rev-vdW-DF2 predicts that F loss from HfF3* to give HfF2* and F* on the Si-terminated (210) facet of HfSi (axis convention b < c < a) has a TS Hf···F distance (bond cleavage) of 2.77 Å, a modulus of the imaginary harmonic frequency of the transition structure on a rigid slab of 64 1/cm, a net charge on the adsorbate at the saddle point (Bader partitioning) of -0.48 e and a ZPE correction to the forward barrier of -0.01 eV.